Simulation summary

Compound, Space group, System, Functional, Remark, Result, experiment
orthorhombic SrAl3, No. 63, (110) slab, r2SCAN meta-GGA, -, WF 3.01 eV, -
monoclinic Te7Se2, No. 13, "temperature: 300, bands: hse06, carriers: holes, doping: 19", r²SCAN's bands fitted to HSE06's (with spin-orbit coupling), -, E_CBM − E_VBM of the bands used (HSE06+SOC) 1.11 eV, -
KTmO2, P63/mmc, -, DD-RSH-CAM, 4f levels left out, calculated band gap E_g 7.31 eV, -
monoclinic Ti2NbC2, No. 15, -, r2SCAN meta-GGA, -, enthalpy of formation -0.78 eV atom⁻¹, -
cubic PdGeTe, No. 198, -, r²SCAN+rVV10, -, net magnetic moment μ 0.00 μB per atom, -
Li3La6ZnIn3Se16, R3c, -, r²SCANh, -, calculated direct band gap 3.02 eV; density ρ 5.48 g/cm^3; energy above the convex hull of competing phases 47 meV/atom, -
orthorhombic KAuS, No. 63, -, the Bethe-Salpeter equation (on r²SCAN's bands), -, lowest singlet exciton binding energy from the Bethe–Salpeter equation 0.470 eV; energy of the first bright exciton relative to the lowest singlet exciton 241 meV; energy of the first non-dark singlet exciton relative to the lowest singlet 0.000 meV; singlet–triplet exchange splitting of the lowest exciton 25.8 meV, -
C40 NbSi2, No. 180, (10-10) slab, r2SCAN meta-GGA, -, WF 3.95 eV, NbSi2 (P6222): work function 4.34 eV